First-principles data

Calculations on InGaBi2 (P-4m2) with DFT (PBEsol) yield an average band velocity magnitude at EF of 6.847 10⁵ m/s.
Calculations on the (010) facet of HfZrO4 (HZO) (P2_1/m) (5.4 Å thick layer) with DFT (PBE) yield an E_vac − E_CBM of 2.69 eV.